G0W0@ωB97X-D3(BJ)//ωB97X-D3(BJ) gives gaseous Sc(NHMe)3 (name: tris(methylamido)scandium) (remark: not checked against measurements) a binding energy of occupied level 1, counted from the highest, with levels of like energy grouped of 8.4 eV, a binding energy of occupied level 2, counted from the highest, with levels of like energy grouped of 8.5 eV, a binding energy of occupied level 3, counted from the highest, with levels of like energy grouped of 10.9 eV, a binding energy of occupied level 4, counted from the highest, with levels of like energy grouped of 11.5 eV, a binding energy of occupied level 5, counted from the highest, with levels of like energy grouped of 13.3 eV and a binding energy of occupied level 6, counted from the highest, with levels of like energy grouped of 13.6 eV.
G0W0@ωB97X-D3(BJ)//ωB97X-D3(BJ) predicts that gaseous ReCl4 (name: rhenium tetrachloride) (remark: not checked against measurements) has a binding energy of occupied level 1, counted from the highest, with levels of like energy grouped of 8.8 eV, a binding energy of occupied level 2, counted from the highest, with levels of like energy grouped of 9.5 eV, a binding energy of occupied level 3, counted from the highest, with levels of like energy grouped of 9.7 eV, a binding energy of occupied level 4, counted from the highest, with levels of like energy grouped of 11.7 eV, a binding energy of occupied level 5, counted from the highest, with levels of like energy grouped of 12.0 eV and a binding energy of occupied level 6, counted from the highest, with levels of like energy grouped of 12.3 eV.
G0W0@ωB97X-D3(BJ)//ωB97X-D3(BJ) gives gaseous WH2Cl3 (name: trichlorodihydridotungsten) (remark: not checked against measurements; a structure keeps a stray imaginary mode) a binding energy of occupied level 1, counted from the highest, with levels of like energy grouped of 8.4 eV, a binding energy of occupied level 2, counted from the highest, with levels of like energy grouped of 10.3 eV, a binding energy of occupied level 3, counted from the highest, with levels of like energy grouped of 12.1 eV, a binding energy of occupied level 4, counted from the highest, with levels of like energy grouped of 12.7 eV, a binding energy of occupied level 5, counted from the highest, with levels of like energy grouped of 12.9 eV and a binding energy of occupied level 6, counted from the highest, with levels of like energy grouped of 13.2 eV.
G0W0@ωB97X-D3(BJ)//ωB97X-D3(BJ) gives gaseous SnMe3Et (name: ethyltrimethyltin) a binding energy of occupied level 1, counted from the highest, with levels of like energy grouped of 9.5 eV.
G0W0@ωB97X-D3(BJ)//ωB97X-D3(BJ) gives gaseous TeMe(CF3) (name: methyl(trifluoromethyl)tellurium) a binding energy of occupied level 1, counted from the highest, with levels of like energy grouped of 8.7 eV.
G0W0@ωB97X-D3(BJ)//ωB97X-D3(BJ) predicts that gaseous FeOCl2 (name: dichlorooxoiron) (remark: not checked against measurements) has a binding energy of occupied level 1, counted from the highest, with levels of like energy grouped of 11.3 eV, a binding energy of occupied level 2, counted from the highest, with levels of like energy grouped of 11.6 eV, a binding energy of occupied level 3, counted from the highest, with levels of like energy grouped of 12.0 eV, a binding energy of occupied level 4, counted from the highest, with levels of like energy grouped of 12.1 eV, a binding energy of occupied level 5, counted from the highest, with levels of like energy grouped of 12.1 eV and a binding energy of occupied level 6, counted from the highest, with levels of like energy grouped of 12.3 eV.
G0W0@ωB97X-D3(BJ)//ωB97X-D3(BJ) predicts that gaseous Ag(CNMe) (name: (methyl isocyanide)silver) (remark: not checked against measurements) has a binding energy of occupied level 1, counted from the highest, with levels of like energy grouped of 5.5 eV, a binding energy of occupied level 2, counted from the highest, with levels of like energy grouped of 10.1 eV, a binding energy of occupied level 3, counted from the highest, with levels of like energy grouped of 10.3 eV, a binding energy of occupied level 4, counted from the highest, with levels of like energy grouped of 10.9 eV, a binding energy of occupied level 5, counted from the highest, with levels of like energy grouped of 11.1 eV and a binding energy of occupied level 6, counted from the highest, with levels of like energy grouped of 13.2 eV.
G0W0@ωB97X-D3(BJ)//ωB97X-D3(BJ) predicts that gaseous MgF(NH2) (name: amidofluoromagnesium) has a binding energy of occupied level 1, counted from the highest, with levels of like energy grouped of 9.3 eV.
G0W0@ωB97X-D3(BJ)//ωB97X-D3(BJ) gives gaseous W(C6H6) (name: (benzene)tungsten) (remark: not checked against measurements; a ground state's spin is unsure) a binding energy of occupied level 1, counted from the highest, with levels of like energy grouped of 6.1 eV, a binding energy of occupied level 2, counted from the highest, with levels of like energy grouped of 6.9 eV, a binding energy of occupied level 3, counted from the highest, with levels of like energy grouped of 7.5 eV, a binding energy of occupied level 4, counted from the highest, with levels of like energy grouped of 7.6 eV, a binding energy of occupied level 5, counted from the highest, with levels of like energy grouped of 10.9 eV and a binding energy of occupied level 6, counted from the highest, with levels of like energy grouped of 12.7 eV.
G0W0@ωB97X-D3(BJ)//ωB97X-D3(BJ) gives gaseous COCl2 (name: carbonyl chloride) a binding energy of occupied level 1, counted from the highest, with levels of like energy grouped of 12.0 eV, a binding energy of occupied level 2, counted from the highest, with levels of like energy grouped of 12.6 eV, a binding energy of occupied level 3, counted from the highest, with levels of like energy grouped of 12.9 eV, a binding energy of occupied level 4, counted from the highest, with levels of like energy grouped of 12.9 eV, a binding energy of occupied level 5, counted from the highest, with levels of like energy grouped of 13.6 eV and a binding energy of occupied level 6, counted from the highest, with levels of like energy grouped of 16.6 eV.
G0W0@ωB97X-D3(BJ)//ωB97X-D3(BJ) gives gaseous Cu(NEt2) (name: (diethylamido)copper) (remark: not checked against measurements) a binding energy of occupied level 1, counted from the highest, with levels of like energy grouped of 6.9 eV, a binding energy of occupied level 2, counted from the highest, with levels of like energy grouped of 8.7 eV, a binding energy of occupied level 3, counted from the highest, with levels of like energy grouped of 10.0 eV, a binding energy of occupied level 4, counted from the highest, with levels of like energy grouped of 10.2 eV, a binding energy of occupied level 5, counted from the highest, with levels of like energy grouped of 11.0 eV and a binding energy of occupied level 6, counted from the highest, with levels of like energy grouped of 11.6 eV.
G0W0@ωB97X-D3(BJ)//ωB97X-D3(BJ) gives gaseous AsMe2(OiPr) (name: isopropoxydimethylarsine) a binding energy of occupied level 1, counted from the highest, with levels of like energy grouped of 8.9 eV, a binding energy of occupied level 2, counted from the highest, with levels of like energy grouped of 9.8 eV, a binding energy of occupied level 3, counted from the highest, with levels of like energy grouped of 11.1 eV, a binding energy of occupied level 4, counted from the highest, with levels of like energy grouped of 11.6 eV, a binding energy of occupied level 5, counted from the highest, with levels of like energy grouped of 12.8 eV and a binding energy of occupied level 6, counted from the highest, with levels of like energy grouped of 13.0 eV.
G0W0@ωB97X-D3(BJ)//ωB97X-D3(BJ) gives gaseous THF (name: tetrahydrofuran) a binding energy of occupied level 1, counted from the highest, with levels of like energy grouped of 9.8 eV, a binding energy of occupied level 2, counted from the highest, with levels of like energy grouped of 11.6 eV, a binding energy of occupied level 3, counted from the highest, with levels of like energy grouped of 12.3 eV, a binding energy of occupied level 4, counted from the highest, with levels of like energy grouped of 12.7 eV, a binding energy of occupied level 5, counted from the highest, with levels of like energy grouped of 14.3 eV and a binding energy of occupied level 6, counted from the highest, with levels of like energy grouped of 15.0 eV.
G0W0@ωB97X-D3(BJ)//ωB97X-D3(BJ) gives gaseous GeCl4(NH3) (name: amminetetrachlorogermanium) a binding energy of occupied level 1, counted from the highest, with levels of like energy grouped of 11.0 eV, a binding energy of occupied level 2, counted from the highest, with levels of like energy grouped of 11.6 eV, a binding energy of occupied level 3, counted from the highest, with levels of like energy grouped of 11.9 eV, a binding energy of occupied level 4, counted from the highest, with levels of like energy grouped of 11.9 eV, a binding energy of occupied level 5, counted from the highest, with levels of like energy grouped of 12.4 eV and a binding energy of occupied level 6, counted from the highest, with levels of like energy grouped of 14.3 eV.
G0W0@ωB97X-D3(BJ)//ωB97X-D3(BJ) gives gaseous SnFCl3 (name: trichlorofluorotin) a binding energy of occupied level 1, counted from the highest, with levels of like energy grouped of 12.7 eV.
G0W0@ωB97X-D3(BJ)//ωB97X-D3(BJ) gives gaseous Zr(OEt)2 (name: diethoxozirconium) (remark: not checked against measurements; a ground state's spin is unsure; spin-contaminated) a binding energy of occupied level 1, counted from the highest, with levels of like energy grouped of 5.9 eV, a binding energy of occupied level 2, counted from the highest, with levels of like energy grouped of 10.7 eV, a binding energy of occupied level 3, counted from the highest, with levels of like energy grouped of 11.0 eV, a binding energy of occupied level 4, counted from the highest, with levels of like energy grouped of 13.4 eV, a binding energy of occupied level 5, counted from the highest, with levels of like energy grouped of 13.9 eV and a binding energy of occupied level 6, counted from the highest, with levels of like energy grouped of 14.5 eV.
G0W0@ωB97X-D3(BJ)//ωB97X-D3(BJ) predicts that gaseous SiH2I2 (name: diiodosilane) has a binding energy of occupied level 1, counted from the highest, with levels of like energy grouped of 9.8 eV, a binding energy of occupied level 2, counted from the highest, with levels of like energy grouped of 10.2 eV, a binding energy of occupied level 3, counted from the highest, with levels of like energy grouped of 10.4 eV, a binding energy of occupied level 4, counted from the highest, with levels of like energy grouped of 12.1 eV, a binding energy of occupied level 5, counted from the highest, with levels of like energy grouped of 12.7 eV and a binding energy of occupied level 6, counted from the highest, with levels of like energy grouped of 13.7 eV.
G0W0@ωB97X-D3(BJ)//ωB97X-D3(BJ) predicts that gaseous ZrCl3(OPh) (name: trichloro(phenoxo)zirconium) (remark: not checked against measurements) has a binding energy of occupied level 1, counted from the highest, with levels of like energy grouped of 9.1 eV, a binding energy of occupied level 2, counted from the highest, with levels of like energy grouped of 9.7 eV, a binding energy of occupied level 3, counted from the highest, with levels of like energy grouped of 11.7 eV, a binding energy of occupied level 4, counted from the highest, with levels of like energy grouped of 11.8 eV, a binding energy of occupied level 5, counted from the highest, with levels of like energy grouped of 12.2 eV and a binding energy of occupied level 6, counted from the highest, with levels of like energy grouped of 12.4 eV.
G0W0@ωB97X-D3(BJ)//ωB97X-D3(BJ) predicts that gaseous Ru(acac)(CO)2 (name: (acetylacetonato)dicarbonylruthenium) (remark: not checked against measurements) has a binding energy of occupied level 1, counted from the highest, with levels of like energy grouped of 8.5 eV, a binding energy of occupied level 2, counted from the highest, with levels of like energy grouped of 8.6 eV, a binding energy of occupied level 3, counted from the highest, with levels of like energy grouped of 9.0 eV, a binding energy of occupied level 4, counted from the highest, with levels of like energy grouped of 9.3 eV, a binding energy of occupied level 5, counted from the highest, with levels of like energy grouped of 9.3 eV and a binding energy of occupied level 6, counted from the highest, with levels of like energy grouped of 9.6 eV.
G0W0@ωB97X-D3(BJ)//ωB97X-D3(BJ) predicts that gaseous Ga(NMe2)2 (name: bis(dimethylamido)gallium) (remark: not checked against measurements) has a binding energy of occupied level 1, counted from the highest, with levels of like energy grouped of 7.4 eV, a binding energy of occupied level 2, counted from the highest, with levels of like energy grouped of 8.0 eV, a binding energy of occupied level 3, counted from the highest, with levels of like energy grouped of 8.4 eV, a binding energy of occupied level 4, counted from the highest, with levels of like energy grouped of 8.7 eV, a binding energy of occupied level 5, counted from the highest, with levels of like energy grouped of 11.0 eV and a binding energy of occupied level 6, counted from the highest, with levels of like energy grouped of 11.3 eV.
G0W0@ωB97X-D3(BJ)//ωB97X-D3(BJ) gives gaseous Ti(OtBu)4 (name: tetrakis(tert-butoxo)titanium) (remark: not checked against measurements) a binding energy of occupied level 1, counted from the highest, with levels of like energy grouped of 9.4 eV, a binding energy of occupied level 2, counted from the highest, with levels of like energy grouped of 9.6 eV, a binding energy of occupied level 3, counted from the highest, with levels of like energy grouped of 10.1 eV, a binding energy of occupied level 4, counted from the highest, with levels of like energy grouped of 10.4 eV, a binding energy of occupied level 5, counted from the highest, with levels of like energy grouped of 10.7 eV and a binding energy of occupied level 6, counted from the highest, with levels of like energy grouped of 12.2 eV.
G0W0@ωB97X-D3(BJ)//ωB97X-D3(BJ) gives gaseous AlHI2 (name: hydridodiiodoaluminium) a binding energy of occupied level 1, counted from the highest, with levels of like energy grouped of 10.0 eV.
G0W0@ωB97X-D3(BJ)//ωB97X-D3(BJ) predicts that gaseous SOCl2 (name: thionyl chloride) has a binding energy of occupied level 1, counted from the highest, with levels of like energy grouped of 11.2 eV, a binding energy of occupied level 2, counted from the highest, with levels of like energy grouped of 12.0 eV, a binding energy of occupied level 3, counted from the highest, with levels of like energy grouped of 12.3 eV, a binding energy of occupied level 4, counted from the highest, with levels of like energy grouped of 12.7 eV, a binding energy of occupied level 5, counted from the highest, with levels of like energy grouped of 13.3 eV and a binding energy of occupied level 6, counted from the highest, with levels of like energy grouped of 13.5 eV.
G0W0@ωB97X-D3(BJ)//ωB97X-D3(BJ) predicts that gaseous GeH2F2 (name: difluorogermane) has a binding energy of occupied level 1, counted from the highest, with levels of like energy grouped of 13.2 eV, a binding energy of occupied level 2, counted from the highest, with levels of like energy grouped of 14.7 eV, a binding energy of occupied level 3, counted from the highest, with levels of like energy grouped of 14.8 eV, a binding energy of occupied level 4, counted from the highest, with levels of like energy grouped of 15.1 eV, a binding energy of occupied level 5, counted from the highest, with levels of like energy grouped of 16.2 eV and a binding energy of occupied level 6, counted from the highest, with levels of like energy grouped of 16.2 eV.
G0W0@ωB97X-D3(BJ)//ωB97X-D3(BJ) predicts that gaseous HCl (name: hydrogen chloride) has a binding energy of occupied level 1, counted from the highest, with levels of like energy grouped of 12.7 eV and a binding energy of occupied level 2, counted from the highest, with levels of like energy grouped of 16.7 eV.
G0W0@ωB97X-D3(BJ)//ωB97X-D3(BJ) predicts that gaseous In(CH2SiMe3)Cl2 (name: dichloro(trimethylsilylmethyl)indium) has a binding energy of occupied level 1, counted from the highest, with levels of like energy grouped of 10.2 eV.
G0W0@ωB97X-D3(BJ)//ωB97X-D3(BJ) predicts that gaseous SiBrI2 (name: bromodiiodosilyl radical) (remark: not checked against measurements) has a binding energy of occupied level 1, counted from the highest, with levels of like energy grouped of 8.5 eV, a binding energy of occupied level 2, counted from the highest, with levels of like energy grouped of 9.9 eV, a binding energy of occupied level 3, counted from the highest, with levels of like energy grouped of 10.1 eV, a binding energy of occupied level 4, counted from the highest, with levels of like energy grouped of 10.4 eV, a binding energy of occupied level 5, counted from the highest, with levels of like energy grouped of 10.7 eV and a binding energy of occupied level 6, counted from the highest, with levels of like energy grouped of 11.0 eV.
G0W0@ωB97X-D3(BJ)//ωB97X-D3(BJ) predicts that gaseous Cu(OiPr) (name: isopropoxocopper) (remark: not checked against measurements) has a binding energy of occupied level 1, counted from the highest, with levels of like energy grouped of 8.5 eV, a binding energy of occupied level 2, counted from the highest, with levels of like energy grouped of 8.7 eV, a binding energy of occupied level 3, counted from the highest, with levels of like energy grouped of 10.1 eV, a binding energy of occupied level 4, counted from the highest, with levels of like energy grouped of 10.6 eV, a binding energy of occupied level 5, counted from the highest, with levels of like energy grouped of 10.8 eV and a binding energy of occupied level 6, counted from the highest, with levels of like energy grouped of 10.9 eV.
G0W0@ωB97X-D3(BJ)//ωB97X-D3(BJ) gives gaseous SiHBr2I (name: dibromoiodosilane) a binding energy of occupied level 1, counted from the highest, with levels of like energy grouped of 10.3 eV, a binding energy of occupied level 2, counted from the highest, with levels of like energy grouped of 11.1 eV, a binding energy of occupied level 3, counted from the highest, with levels of like energy grouped of 11.6 eV, a binding energy of occupied level 4, counted from the highest, with levels of like energy grouped of 13.1 eV, a binding energy of occupied level 5, counted from the highest, with levels of like energy grouped of 13.6 eV and a binding energy of occupied level 6, counted from the highest, with levels of like energy grouped of 14.0 eV.
G0W0@ωB97X-D3(BJ)//ωB97X-D3(BJ) gives gaseous Si2Br6 (name: hexabromodisilane) a binding energy of occupied level 1, counted from the highest, with levels of like energy grouped of 10.2 eV, a binding energy of occupied level 2, counted from the highest, with levels of like energy grouped of 10.9 eV, a binding energy of occupied level 3, counted from the highest, with levels of like energy grouped of 11.5 eV, a binding energy of occupied level 4, counted from the highest, with levels of like energy grouped of 11.8 eV, a binding energy of occupied level 5, counted from the highest, with levels of like energy grouped of 11.9 eV and a binding energy of occupied level 6, counted from the highest, with levels of like energy grouped of 13.5 eV.
G0W0@ωB97X-D3(BJ)//ωB97X-D3(BJ) gives gaseous ZrCpH (name: (cyclopentadienyl)hydridozirconium) (remark: not checked against measurements) a binding energy of occupied level 1, counted from the highest, with levels of like energy grouped of 6.2 eV, a binding energy of occupied level 2, counted from the highest, with levels of like energy grouped of 6.6 eV, a binding energy of occupied level 3, counted from the highest, with levels of like energy grouped of 9.1 eV, a binding energy of occupied level 4, counted from the highest, with levels of like energy grouped of 9.2 eV, a binding energy of occupied level 5, counted from the highest, with levels of like energy grouped of 9.4 eV and a binding energy of occupied level 6, counted from the highest, with levels of like energy grouped of 9.6 eV.
G0W0@ωB97X-D3(BJ)//ωB97X-D3(BJ) predicts that gaseous AlCl3(NCMe) (name: (acetonitrile)trichloroaluminium) has a binding energy of occupied level 1, counted from the highest, with levels of like energy grouped of 10.8 eV.